Computed values

[r2SCAN on r2SCAN+rVV10 geometries] (101) surface of α-cristobalite SiO2 with a single-silanol density of 4.9 nm⁻², C atom (in C13H17O4Zr; bonded to 3 C and Zr) of the adsorbed product of the step O-Zr(MeCp)2(OMe)* + O3 → O-Zr(MeCp)(OMe)(MeCpO3)* (earlier: Zr(MeCp)2Me(OMe) binds at O-H and loses Me as CH4), adsorbate coverage of 0.61 per nm² (remark: the product may have lower forms): Bader charge of C (ground state) = -0.12 e, Bader charge of C (with the core hole, counting its charge) = -1.25 e, adsorbate's gain of Bader electrons with the core hole (which overstates the charge transfer) = 0.10
[r2SCAN on r2SCAN+rVV10 geometries] clean amorphous Al2O3, C atom (bonded to H and 2 C; C-C 1.38 to 1.39 Å; one of 2 alike) of intact adsorbed pyridine, adsorbate coverage of 0.90 per nm² (remark: one small patch, and a learned potential made the glass; a bond of the surface opens): Bader charge of C (ground state) = 0.02 e
[r2SCAN on r2SCAN+rVV10 geometries] hydroxylated monoclinic HfO2(-111), with 2.3 terminal OH and 2.3 bridging OH per nm², C atom (in C16H40N4Ta; bonded to N and 3 C) of reacted Ta(NtBu)(NEt2)3 (turned into C16H40N4Ta (with H from the slab, on O)), coverage 0.57 per nm² (remark: other products may be lower): Bader charge of C (ground state) = 0.48 e, Bader charge of C (with the core hole, counting its charge) = -0.64 e, adsorbate's gain of Bader electrons with the core hole (which overstates the charge transfer) = 0.11
[r²SCAN] 4H-SiC, N–Ga complex (N_{C}–Ga_{Si}), 4H polytype, charge 0, on the Si site with 4 C at 1.89 to 1.90 Å and the C site with 4 Si at 1.88 to 1.90 Å, atom: C with 3 Si at 1.85 to 1.86 Å and 1 Ga at 1.97 Å, 2.0 Å from the defect: Bader charge of C (ground state) = -2.54 e, change in the Bader charge of C (from the perfect crystal) = 0.23 e
[r2SCAN on r2SCAN+rVV10 geometries] adsorbate-free Pt (111) facet, C atom (in C2H5; bonded to 2 H and C, and to Pt of the surface; one of 2 alike) of the adsorbed product of the step ZnEt* → Zn* + Et* (earlier: ZnEt2 dissociates at its bond to Et), adsorbate coverage of 0.94 per nm² (remark: the program warned about the relaxation's electronic state; the product may have lower forms): Bader charge of C (ground state) = -0.07 e, Bader charge of C (with the core hole, counting its charge) = -1.02 e, adsorbate's gain of Bader electrons with the core hole (which overstates the charge transfer) = 0.82, range of the initial-state C 1s shifts over the like atoms (highest less lowest) = 0.08 eV
[r2SCAN on r2SCAN+rVV10 geometries] adsorbate-free Al (111) facet, C atom (bonded to 2 H, O and C; one of 4 alike) of intact adsorbed Si(OEt)4, adsorbate coverage of 0.91 per nm² (remark: the hole is probably overscreened in this small cell): Bader charge of C (with the core hole, counting its charge) = -0.61 e, adsorbate's gain of Bader electrons with the core hole (which overstates the charge transfer) = 0.43